Calculated properties

Compound	Symmetry	System	Theory	Calculated E<sub>gap</sub> [eV]
LiAlNb<sub>2</sub>O<sub>6</sub> (lithium aluminum niobium oxide)	Pmm2, orthorhombic	at a pressure of 8 GPa	r2SCAN	0.00